Calculated properties

transition-state theory on r2SCAN+rVV10 run on bare Co(0001) surface, reaction Ru(tmm)(CO)3 → Ru(tmm)(CO)2* + CO* (Ru(tmm)(CO)3 = tricarbonyl(trimethylenemethane)ruthenium), 0.84 nm² supercell, gas pressure 10 Pa (remark: this method missed its lab check on sticking probabilities; the adsorbed molecule has a nearly broken bond; the product can fall back, so it assumes a further step that takes 1 s) finished: log10 of the site-normalized net reaction rate in s⁻¹ at 150 °C, with competing channels neglected = 1.8, log10 of the site-normalized net reaction rate in s⁻¹ at 250 °C, with competing channels neglected = 1.3, log10 of the site-normalized net reaction rate in s⁻¹ at 350 °C, with competing channels neglected = 1.0, log10 of the site-normalized net reaction rate in s⁻¹ at 450 °C, with competing channels neglected = 0.7
transition-state theory on HSE06-D3(BJ)//r2SCAN+rVV10 run on amorphous Al₂O₃ surface with an OH density of 7.2 nm⁻², reaction O-[C4H12NSi]* + Ru(EtCp)2 → O-Ru(EtCp)* + [C4H12NSi]EtCp (Ru(EtCp)2 = bis(ethylcyclopentadienyl)ruthenium) at a full inhibitor layer of bis(dimethylamino)dimethylsilane (bound by SiMe2(NMe2)2 + H* → SiC4H12N* + C2H7N; 1.8 per nm²), 1.11 nm² supercell, gas pressure 10 Pa (remark: not checked against measurements; from a constrained structure, not a true saddle; one patch of a glass that a learned potential made; the final products' energy is unknown; the slab has a lower form; with estimated vibrations) finished: log10 of the site-normalized net reaction rate in s⁻¹ at 150 °C, with competing channels neglected = -69.9, log10 of the site-normalized net reaction rate in s⁻¹ at 250 °C, with competing channels neglected = -57.0, log10 of the site-normalized net reaction rate in s⁻¹ at 350 °C, with competing channels neglected = -48.2
transition-state theory on r2SCAN+rVV10 run on amorphous InGaZnO₄ surface with an OH density of 6.9 nm⁻², reaction MoO2Cl2 → MoO2Cl* + Cl* at a full inhibitor layer of aniline (bound by aniline + OH* → C6H6N* + H2O; 4.3 per nm²), less one molecule per cell,, 1.16 nm² supercell, gas pressure 10 Pa (remark: not checked against measurements; one patch of a glass that a learned potential made; the product can fall back, so it assumes a further step that takes 1 s; the slab has a lower form; with estimated vibrations) finished: log10 of the site-normalized net reaction rate in s⁻¹ at 250 °C, with competing channels neglected = -5.9, log10 of the site-normalized net reaction rate in s⁻¹ at 400 °C, with competing channels neglected = -7.5, log10 of the site-normalized net reaction rate in s⁻¹ at 550 °C, with competing channels neglected = -8.5
transition-state theory on rev-vdW-DF2//r2SCAN+rVV10 run on bare Ru(0001) surface, reaction Hf(OiPr)4 → C12H27HfO4* + H* (by C-H scission; Hf(OiPr)4 = tetraisopropoxohafnium) at a full inhibitor layer of butanethiol (bound by BuSH → C4H9S* + ½ H2; 5.7 per nm²), 1.57 nm² supercell, gas pressure 10 Pa (remark: not checked against measurements; from a constrained structure, not a true saddle; the final products' energy is unknown; the inhibitors move aside, over an unknown barrier; with estimated vibrations) finished: log10 of the site-normalized net reaction rate in s⁻¹ at 150 °C, with competing channels neglected = -42.7, log10 of the site-normalized net reaction rate in s⁻¹ at 250 °C, with competing channels neglected = -35.5, log10 of the site-normalized net reaction rate in s⁻¹ at 350 °C, with competing channels neglected = -30.5